compound  case  theory  remark  lower limit of log10 of the uptake-rate ratio Ru(0001)/SiO₂ at 150 °C  lower limit of log10 of the uptake-rate ratio Ru(0001)/SiO₂ at 250 °C  lower limit of log10 of the uptake-rate ratio Ru(0001)/SiO₂ at 350 °C  upper bound on log10 of the uptake-rate ratio, Ru(0001) to SiO₂, at 150 °C  upper bound on log10 of the uptake-rate ratio, Ru(0001) to SiO₂, at 250 °C  upper bound on log10 of the uptake-rate ratio, Ru(0001) to SiO₂, at 350 °C
clean Ru(0001) vs. amorphous SiO₂ with 4.1 OH/nm²  initial uptake of (1-ethyl-1,4-cyclohexadiene)(ethylbenzene)ruthenium after the inhibitor acetylacetone (enol) (100 Pa; a layer with a one-molecule gap in each cell wherever it stays), precursor supplied at 10 Pa  transition-state theory on rev-vdW-DF2//r²SCAN+rVV10 (no better than guessing on published processes)  this method missed its lab check on sticking probabilities; first steps on ideal surfaces, not a film's selectivity; one patch of a glass that a learned potential made; the limits are for a further step that takes 1 s or no time; the reference surface relaxed to a lower form; the slab has a lower form; this approach missed its lab check on selectivity; uptake on Ru(0001) is rough; uptake on SiO2 is rough  -20.5  -16.3  -13.4  -14.4  -8.5  -6.2